Calculated properties

When trigonal GeSn (space group P3m1, #156) ((112̄0) plane strained biaxially by +1.5%, remaining dimensions unchanged) is calculated with DFT-PBEsol (remark: without LO-TO splitting), the ω_max(Γ) is 237 cm^-1.

We ran rev-vdW-DF2 on trigonal Cu₂O₂PbS₂Sr (space group P3m1, #156) and found that its volume is 18.9 Å³/atom.

We ran DFT-r2SCAN on rhombohedral GaO₆Sc₃ (space group R3̄, #148) and found that its calculated E_gap is 4.96 eV.

When Y3AuCu2 (space group P4/mmm) is calculated with HSE12, the calculated E_gap is 0.00 eV.

When orthorhombic GePd₅PtSi₂ (space group Amm2, #38) is calculated with DFT-PBEsol, the lowest zone-center optical phonon frequency (negative if imaginary) is 46.19 cm^-1, the electron-phonon coupling constant λ is 0.307 and the electron mean free path at 300 K is 9.900 nm.

When tetragonal NbSiTi (space group I4/mmm, #139) is calculated with PET-MAD-S 1.6 (machine-learned potential), the formation energy per atom is -0.68 eV per atom.

When rhombohedral AlAs₃BiGa₃ (space group R3m, #160) is calculated with PET-MAD-S 1.6 (machine-learned potential), the elastic constant C44 is 32.28 GPa, the νH is 0.249, the speed of sound (longitudinal, polycrystalline) is 4.322 km s⁻¹, the transverse elastic wave velocity in the polycrystal is 2.498 km s⁻¹ and the Debye temperature from elastic constants is 282.5 K.

When orthorhombic PtTe₅ (space group Cmmm, #65) (pressurized to 3 GPa) is calculated with optB88-vdW (remark: without LO-TO splitting), the ω_max(Γ) is 159 cm^-1.